Simulation summary

[PBEsol+DMFT] cobalt boride Co23B6 (space group Fm-3m), Al_Co defect (next to 12 Co), on 1 of 23 sublattice sites: largest lasting moment of a d shell in the paramagnet = 1.032 μB, largest instantaneous moment of a d shell = 1.708 μB
[PBEsol+DMFT] Pt-Pd-Al compound Pt4Pd3Al (space group Fmmm): largest lasting moment of a d shell in the paramagnet = 0.093 μB, largest instantaneous moment of a d shell = 0.819 μB, mass enhancement of the quasiparticles = 1.054